DFT results

Compound & Symmetry & Case & Method & Remark & Result \\
\hline
the aqueous cleavage of the Si-O bond of Si(OH)3-OPO(OH)2 (a cluster model of phosphosilicate glass) by HF with HCl & - & 3 further explicit waters, etchant at 1 mol/L, its parts already together, associative path & r2SCAN-D4/SMD//B3LYP-D4 & this method missed its lab check; the change with temperature is unreliable & log10 of the Eyring rate constant per bond (s⁻¹) at 80 °C and 1 M preassociated etchant 6.9 \\
Si & - & N_Si-Sn_Si, M_tot = 1 μ_B at q = 0, M_tot = 0 μ_B at q = -1 & DD-r2SCAN + one-dimensional multiphonon theory with HSE06 coupling & from an extrapolated curve; other routes probably dominate; such values missed their lab check badly, and real capture can be far faster & hole trapping cross-section at room temperature, direct multiphonon mechanism, trap charge -1 before capture 1.7e-19 cm² \\
alpha-Al2O3 & R-3c & Si_Al-H_i, spin magnetic moments of 1 and 0 μB in charge states +1 and 0, respectively, metastable in charge state +1 & HISS & one charge is never the lowest (negative U) & ΔQ (+1/0) 1.79 amu^½ Å; largest shift in atomic position between the relaxed +1 and 0 charge states 0.46 angstrom \\
bilayer of a-HfO2 on top of a-Al2O3 & - & O atom (bonded to 2 Al at 1.77 to 1.78 Å and 1 Hf at 2.04 Å; 3.7 Å from the defect's centre; 1.0 Å into the amorphous Al2O3 from the interface) at interstitial H (charge +1; 0.7 Å into the amorphous HfO2 from the interface) in a stack & HSE06 hybrid DFT & one small model of the interface; includes a wider rearrangement of the stack & IAO-derived net atomic charge q(O) in the ground state -0.83 e \\
hexagonal La2O3 & P-3m1 & Al on La's site, charge +1, C1 but nearly Cs symmetry, local vibrational mode: the 2nd highest of 4 & HSE06 at r2SCAN's lattice & its lab check passed, but had no case like this & ω_harm 673 cm^-1 \\
baddeleyite-type HfO2 & - & C_O-Ca_Hf, Q = 0, S = 1, O site, CN 3, avg. d(O–Hf) = 2.08 Å, ~C1 & PBEsol on HSE06 geometries & - & total spin-up minus spin-down population of the C atoms 1.15 electrons; total spin-up minus spin-down population of the Ca atoms 0.04 electrons; total spin-up minus spin-down population of the Hf atoms 0.24 electrons; total spin-up minus spin-down population of the O atoms 0.56 electrons \\
β-Si3N4(0001) with 6.0 NH2 and 6.0 NH per nm² & - & O atom (in a molecule with no bond to the surface; bonded to C and Hf; O-C 1.43 Å, O-Hf 1.94 Å; one of 3 alike) of intact adsorbed Hf(OtBu)4, coverage 0.67 per nm² & r2SCAN ΔSCF on r2SCAN+rVV10 geometries & not checked against measurements & core-level O 1s binding-energy shift (relative to O bonded to C and Hf in gaseous Hf(OtBu)4) -0.58 eV; initial-state part of the O 1s shift (relative to O bonded to C and Hf in gaseous Hf(OtBu)4) 0.19 eV; final-state (screening) part of the O 1s shift (relative to O bonded to C and Hf in gaseous Hf(OtBu)4) -0.77 eV \\
zinc-blende GaAs & F-43m & Si on As's site next to a vacancy of As, net spin 1 μB at charge -1 and 0 μB at charge -2, in a metastable form at charge -1 & HISS + one-dimensional multiphonon theory with HSE06 coupling & one charge is never the lowest (negative U); the pair isn't bound at some charges; one vibration describes it poorly; such values missed their lab check badly, and real capture can be far faster & direct non-radiative multiphonon capture cross-section for electrons at room temperature, defect initially in charge state -1 3.4e-15 cm² \\